- Ag6Cu in R-3m, (11-20) surface, 4.3 Å film: WC (remark: doubtful) density of states N(E) averaged over approximately E$_{F}$ ± 0.2 eV 0.404 states/eV per atom
- SrScPd2Al in I-4m2, (100) surface, 8.5 Å film: DFT-r2SCAN (remark: doubtful) density of states N(E) averaged over approximately E$_{F}$ ± 0.2 eV 0.727 states/eV per atom
- ZrAu$_{2}$, slab model of the (110) surface, ~10 Å thick, outermost Au replaced by Pd: DFT-PBEsol density of states N(E) averaged over approximately E$_{F}$ ± 0.2 eV 0.556 states/eV per atom
- Ti3TaMn2 in P4/mmm, (101) surface, 11.3 Å film: DFT-PBEsol density of states N(E) averaged over approximately E$_{F}$ ± 0.2 eV 1.012 states/eV per atom, spin polarization near E$_{F}$ -6.96 %, maximum local spin moment 2.946 μB
- tetragonal V$_{4}$GaGe in P4/mmm, No. 123: DFT-r2SCAN density of states N(E) averaged over approximately E$_{F}$ ± 0.2 eV 0.713 states/eV per atom
- cubic CaLaCuGa (110) in F$\bar{4}$3m, No. 216, 7.7 Å slab: HSE12s density of states N(E) averaged over approximately E$_{F}$ ± 0.2 eV 0.500 states/eV per atom
- rhombohedral Hf$_{3}$S$_{2}$SeTe$_{3}$ in R3, No. 146, freestanding sheet, 2 monolayers: rev-vdW-DF2 density of states N(E) averaged over approximately E$_{F}$ ± 0.2 eV 0.207 states/eV per atom
- orthorhombic TaNbCo (110) in Fmmm, No. 69, 4.3 Å slab: SOGGA density of states N(E) averaged over approximately E$_{F}$ ± 0.2 eV 1.281 states/eV per atom
- body-centered cubic V (111), 12.0 Å slab: DFT-HSE06 density of states N(E) averaged over approximately E$_{F}$ ± 0.2 eV 1.080 states/eV per atom
- trigonal LaAl$_{2}$C$_{2}$ (10$\bar{1}$1) in P$\bar{3}$m1, No. 164, 11.0 Å slab: PBEsol+SOC density of states N(E) averaged over approximately E$_{F}$ ± 0.2 eV 0.279 states/eV per atom
- Ta3B2, (101) film, about 9 Å thick, with V for the outermost Ta: DFT-r2SCAN density of states N(E) averaged over approximately E$_{F}$ ± 0.2 eV 0.504 states/eV per atom
- orthorhombic ZrPd$_{2}$Si$_{2}$ in Cmc2$_{1}$, No. 36: HSE12s density of states N(E) averaged over approximately E$_{F}$ ± 0.2 eV 0.317 states/eV per atom
- D019 WIr$_{3}$ (0001), 4.4 Å slab: DFT-PBEsol density of states N(E) averaged over approximately E$_{F}$ ± 0.2 eV 1.170 states/eV per atom
- Hf2CrB6 in P6/mmm, (10-10) surface, 4.6 Å film: DFT-PBEsol (remark: doubtful) density of states N(E) averaged over approximately E$_{F}$ ± 0.2 eV 0.508 states/eV per atom, maximum local spin moment 1.141 μB
- cubic VNi$_{2}$Al (110) in Fm$\bar{3}$m, No. 225, 10.1 Å slab: DFT-r2SCAN density of states N(E) averaged over approximately E$_{F}$ ± 0.2 eV 0.838 states/eV per atom
- trigonal Sr$_{2}$Ni$_{3}$ (10$\bar{1}$0) in P$\bar{3}$m1, No. 164, 10.5 Å slab: DFT-HSE06 (remark: doubtful: the cells may be in different spin or electronic states, so their differences needn't come from the stated change) density of states N(E) averaged over approximately E$_{F}$ ± 0.2 eV 0.629 states/eV per atom
- Pt8Ni in I4/mmm, (001) surface, 7.7 Å film: DFT-HSE06 density of states N(E) averaged over approximately E$_{F}$ ± 0.2 eV 0.521 states/eV per atom, spin polarization near E$_{F}$ -7.34 %, maximum local spin moment 1.562 μB
- MgNi3 in P63/mmc, (0001) surface, 4.1 Å film: DFT-r2SCAN density of states N(E) averaged over approximately E$_{F}$ ± 0.2 eV 1.066 states/eV per atom, spin polarization near E$_{F}$ -61.76 %, maximum local spin moment 0.644 μB, orbital part of the moment on the most strongly magnetic element 0.049 μB
- tetragonal VPd$_{2}$Ag in P4/mmm, No. 123: rVV10 density of states N(E) averaged over approximately E$_{F}$ ± 0.2 eV 0.958 states/eV per atom, average electron speed at the Fermi level 3.292 10⁵ m/s
- BaAgBi in P-6m2: DFT-PBEsol density of states N(E) averaged over approximately E$_{F}$ ± 0.2 eV 0.189 states/eV per atom, average electron speed at the Fermi level 2.687 10⁵ m/s
- CsCl-type ScZn (110), 7.0 Å slab: DFT-PBEsol density of states N(E) averaged over approximately E$_{F}$ ± 0.2 eV 1.065 states/eV per atom
- SrPtAuSn$_{2}$, slab model of the (100) surface, ~9 Å thick, indexed on the ordered crystal's axes, outermost Sn replaced by Ge: DFT-PBEsol (remark: doubtful) density of states N(E) averaged over approximately E$_{F}$ ± 0.2 eV 0.542 states/eV per atom
- Zr2AuC in Cmcm, (100) surface, 4.9 Å film: DFT-r2SCAN density of states N(E) averaged over approximately E$_{F}$ ± 0.2 eV 0.651 states/eV per atom
- rhombohedral BaTiH$_{4}$ in R$\bar{3}$m, No. 166: DFT-PBEsol density of states N(E) averaged over approximately E$_{F}$ ± 0.2 eV 0.481 states/eV per atom
- AuSn2 in C2/c: DFT (LDA) density of states N(E) averaged over approximately E$_{F}$ ± 0.2 eV 0.423 states/eV per atom
- hexagonal Y$_{3}$CoAl$_{3}$Sn$_{2}$ (10$\bar{1}$0) in P$\bar{6}$2m, No. 189, 18.6 Å slab: r2SCAN+rVV10 density of states N(E) averaged over approximately E$_{F}$ ± 0.2 eV 0.382 states/eV per atom
- rhombohedral MgNi$_{4}$Ga$_{3}$ (10$\bar{1}$0) in R$\bar{3}$m, No. 166, 4.7 Å slab: DFT-HSE06 (remark: doubtful: the cells may differ in a second way, such as a distortion that only some of them made, so their differences needn't come from the stated change) density of states N(E) averaged over approximately E$_{F}$ ± 0.2 eV 0.383 states/eV per atom
- orthorhombic Au$_{4}$Si (100) in C222$_{1}$, No. 20, 11.7 Å slab: DFT-PBEsol density of states N(E) averaged over approximately E$_{F}$ ± 0.2 eV 0.222 states/eV per atom
- Sc4InC2S in P-6m2, (11-20) surface, 8.4 Å film: DFT-PBEsol (remark: doubtful) density of states N(E) averaged over approximately E$_{F}$ ± 0.2 eV 0.406 states/eV per atom
- NbCuAl in I4mm, (100) surface, 8.6 Å film: DFT-HSE06 density of states N(E) averaged over approximately E$_{F}$ ± 0.2 eV 0.194 states/eV per atom
- Y2IrSi2 in C2/m, (010) surface, 6.3 Å film: DFT-r2SCAN density of states N(E) averaged over approximately E$_{F}$ ± 0.2 eV 0.708 states/eV per atom
- tetragonal W$_{6}$Mo in I4/mmm, No. 139: DFT-PBEsol density of states N(E) averaged over approximately E$_{F}$ ± 0.2 eV 0.501 states/eV per atom, G$_{H}$ 150.1 GPa, polycrystalline Young's modulus (Hill) 389.0 GPa, single-crystal elastic constant C11 533.5 GPa, single-crystal elastic constant C12 211.0 GPa, single-crystal elastic constant C13 208.4 GPa